compound	case	theory	remark	result
baddeleyite-type hafnium oxide	nitrogen incorporated on the oxygen sublattice, on the O site with 3 Hf neighbours at a mean 2.08 Å, net spin 1 μB at charge +4 and 0 μB at charge +3, in a metastable form at charge +3	hybrid DFT (HSE06)	it has rearranged away from the named sites; one charge is never the lowest (negative U); the host also self-traps holes; such barriers missed their lab check, and real ones can be far lower	classical capture barrier from the configuration-coordinate curves (hole capture at charge +3) 0.00 eV; Marcus capture barrier (hole capture at charge +3) 0.00 eV
silicon	substitutional cobalt, net spin 1 μB at charge 0 and 2 μB at charge -1	DFT (r2SCAN)	may be a broken-symmetry spin state; the carrier changes its orbital on the way; from an extrapolated curve; such barriers missed their lab check, and real ones can be far lower	classical capture barrier from the configuration-coordinate curves (electron capture at charge 0) 0.10 eV